Calculated properties

Ag2CoSiTe4 (space group I-42m)
functional: DFT-PBEsol
density of states within about 0.2 eV of the Fermi level: 0.697 states/eV per atom
spin polarisation near the Fermi level: -31.10 %
largest spin moment on one atom: 1.357 μB

Nb2Mo2CN3 (space group P3m1, no. 156), under uniaxial strain of +2.4% in the [0001] direction
functional: r2SCAN+rVV10
density of states within about 0.2 eV of the Fermi level: 0.332 states/eV per atom

beta-TaRu
functional: OFR2
density of states within about 0.2 eV of the Fermi level: 1.550 states/eV per atom
mean Fermi velocity: 3.288 10⁵ m/s

inverse perovskite Sc3InN
functional: DFT (LDA)
density of states within about 0.2 eV of the Fermi level: 0.439 states/eV per atom

niobium (Nb) (space group Im-3m, no. 229), (110)-plane biaxial strain: +1.6%
functional: optB88-vdW
density of states within about 0.2 eV of the Fermi level: 1.564 states/eV per atom
mean Fermi velocity: 5.441 10⁵ m/s
energy relative to the unstrained cell: 1.304 meV/atom
mean in-plane stress, positive in tension: 0.673 GPa

IrRhSi2 (space group P21/m, no. 11), (010)-plane biaxial strain: +0.5%
functional: DFT-PBEsol
remark: doubtful: the average over energy may be far from the value at the Fermi level itself, and can even change the other way
density of states within about 0.2 eV of the Fermi level: 0.325 states/eV per atom

CoNi2Al3 (space group P4/mmm, no. 123)
functional: DFT-r2SCAN
density of states within about 0.2 eV of the Fermi level: 0.440 states/eV per atom
shear modulus (Hill average): 97.65 GPa
Young's modulus (Hill average): 248.8 GPa
elastic constant C11: 281.2 GPa
elastic constant C12: 122.7 GPa
elastic constant C13: 153.6 GPa

TiRuCN (space group R3m, no. 160)
functional: DFT-r2SCAN
density of states within about 0.2 eV of the Fermi level: 0.596 states/eV per atom
mean Fermi velocity: 2.717 10⁵ m/s